The reaction Ru(tmm)(CO)3 → Ru(tmm)(CO)2* + CO* (Ru(tmm)(CO)3 = tricarbonyl(trimethylenemethane)ruthenium) at a full inhibitor layer of ethanol (bound by EtOH → C2H5O* + ½ H2; 4.2 per nm²) on bare Pt(111) (1.67 nm² cell) was studied in r2SCAN+rVV10 (remark: not checked against measurements; the reference layer relaxed to a lower form; the top may be a constrained point on the way into the layer), where its transition-state energy relative to the separated reactants equals 1.18 eV and its transition-state energy difference between the inhibited and uninhibited surfaces (inhibited − uninhibited, each at its best site) equals 4.87 eV. The reaction BuNH2 → C4H10N* + H* (by N-H scission, with the H going to the surface's N; BuNH2 = butylamine) on clean TiN(100) (supercell area of 1.16 nm²) was studied in r2SCAN+rVV10, where its d_TS(H–N) of the bond formed in the reaction equals 1.18 Å, its d_TS(N–H) of the bond cleaved in the reaction equals 1.48 Å and its lower bound on ν_imag of the transition state equals 669 1/cm. gaseous MoCpH (name: (cyclopentadienyl)hydridomolybdenum) was studied in ωB97M-V//ωB97X-D3(BJ) (remark: the singlet is spin-contaminated, so the true gap is probably about twice this; a ground state's spin is unsure), where its ΔE_elec(singlet − triplet) equals 0.23 eV. Within RPBE-D3//r2SCAN+rVV10, CHF3 on pristine freestanding graphene (adsorbed as the whole molecule, 0.77 per square nanometre) (remark: not checked against measurements) is found to have an E_slab+ads − E_slab − E_ads,free of -0.15 eV. Within PBE0-D3(BJ)/SMD//B3LYP-D4, the aqueous cleavage of the Si-O bond of Si(OSiH3)F2-OSiH3 (a cluster model of SiO2) by water (helped by acetic acid) (with 3 extra explicit water molecules and 1 M etchant, via an associative route) (remark: this method missed its lab check) is found to have an effective activation Gibbs energy at 25 °C (maximum rise above the lowest preceding minimum, reactants included) of 50.1 kJ mol⁻¹ and a lg(k/s⁻¹) per bond from Eyring theory at 25 °C and c(etchant) = 1 mol/L of 4.0. Within r²SCAN, the coincidence interface of Ru(0001) with N-terminated WC-type TaN(0001) (matched at 16:13 surface cells, rotated by 13.9°, TaN strained by 2.2% and 2.2%) (remark: this method missed its lab check; an idealized interface; the parted face is only metastable) is found to have a W_ad of 3.05 J/m2. the gas-phase reaction SbH2(tBu) → SbH + isobutane was studied in ωB97M(2)//PBE0-D3(BJ) (remark: not checked against measurements; the products need a change of spin), where its single-step barrier height in enthalpy at 298 K equals 178.8 kJ mol⁻¹. The P–O complex (P_Si–O_i) in beta-N4Si3 (charge 0, spin 1/2, about Cs symmetry, nucleus: Si with 4 N at 1.73 to 1.75 Å, 3.34 Å from the atom with the most spin, mean of 2 alike) was studied in HSE06 (remark: the isotropic part lacks core polarization), where its ²⁹Si principal hyperfine coupling constant (smallest in magnitude) equals 1.27 MHz, its median-magnitude eigenvalue of A(²⁹Si) equals 2.78 MHz and its largest-magnitude principal value of the ²⁹Si hyperfine tensor equals 2.86 MHz.